According to HSE06, BeGa₂O₄ in Pnma has a calculated smallest direct band-gap energy Eg,dir of 5.40 eV, a D_calc of 5.60 g cm⁻³ and an energy relative to competing phases of 11 meV atom⁻¹. According to r2SCAN, orthorhombic MnNiSi has a modulus of elasticity in shear of 89 GPa and a Young's modulus of 224 GPa. According to r2SCAN+rVV10, Cs₂F in P6₃/mmc (remark: the magnetic order is undecided) has a magnetic moment of 0.05 μB/atom. According to r2SCAN, MoZn₄In₇Sn₄P₁₆ in P-4 has a volume of 23.9 Å³/atom. At the HSE06 level, Ca₅Y₂O₇ in I4/mmm shows a calculated bandgap energy of 0.00 eV. According to r2SCAN, a (01-14) slab of Hf₂Hg₂N in P-3m1 has a vacuum work function of 3.99 eV. According to r2SCAN+rVV10, Ca₂Cd₂As₂S in R-3m has a volume of 23.6 Å³/atom. According to r2SCAN, CuTa₂S₄ in Pmn2₁ has a volume of 18.0 Å³/atom.